First-principles data

When KMo3O8 (potassium molybdenum oxide) (C2/c) is calculated with r2SCAN+U, the net magnetic moment μ is 0.00 μB/atom.